Compound & Space group & Case & Method & Ionization potential (IP) [eV] \\
\hline
orthorhombic CdLi2GeS4 & Pmn2_1 & (110) surface plane, 10.2 Å slab & HSEsol & 6.59 \\
trigonal IrRbPoO6 & P312 & (11-20) surface plane, 5.5 Å slab & mBEEF & 6.10 \\
monoclinic CuYBaSe3 & P2_1/m & (010) surface plane, 4.1 Å slab & PBEsol & 4.79 \\
Ag2CdGeSe3Te & Cm & (010) surface, 12.6 Å film & HISS & 6.42 \\